* SrLaGe3 (space group I-42d): r²SCAN cell volume per atom 27.3 Å3/atom
* EuTa2S6 (space group P2_1/c): r²SCAN cell volume per atom 23.1 Å3/atom
* WSe3 (space group P212121): r2SCAN+rVV10 cell volume per atom 23.8 Å3/atom
* LaYSiS5 (space group C2/c): r2SCAN+rVV10 cell volume per atom 24.1 Å3/atom
* Ni2O(SO4)2·9H2O (space group P1): r2SCAN+rVV10 cell volume per atom 8.3 Å3/atom
* CoHf2O5 (space group Cmc2_1): r2SCAN+U cell volume per atom 11.4 Å3/atom
* ScZr3N5 (space group P-1): r²SCAN cell volume per atom 13.1 Å3/atom
* LiScGeS4 (space group P4_122): r2SCAN+rVV10 cell volume per atom 19.6 Å3/atom
* SnV2O5 (space group C2/c): r2SCAN+U+rVV10 cell volume per atom 10.8 Å3/atom
* GdZn3O4 (space group P-3m1): r²SCAN cell volume per atom 14.2 Å3/atom
* AuRuO2 (space group R-3m): r²SCAN cell volume per atom 12.4 Å3/atom
* Ti3AlP4 (space group P-3m1): r2SCAN+rVV10 cell volume per atom 15.7 Å3/atom
* Cr4S5 (space group Cmc2_1): r²SCAN cell volume per atom 16.8 Å3/atom
* SrW4Ge (space group Pmma): r²SCAN cell volume per atom 20.9 Å3/atom
* LiMnN (space group P4/nmm): r²SCAN cell volume per atom 10.2 Å3/atom
* FeRu (space group Pm-3m): r²SCAN cell volume per atom 13.0 Å3/atom